Computed values

Compound; System; Functional; Remark; Sn-F distance at the transition state (a bond that the reaction forms) [Å]; Fluorine–hydrogen separation in the transition state for the bond that breaks [Å]; Lower-bound value of the transition structure's imaginary frequency [1/cm]
fluorinated rutile SnO2(110), with 4.7 terminal F and 4.7 bridging F per nm²; etch step *SnF + HF(g) → *SnF-F + H (on 1 O) (HF splitting its H-F bond), 1.29 nm² cell; r2SCAN+rVV10; sensitive to the slab's thickness; 2.09; 1.13; 384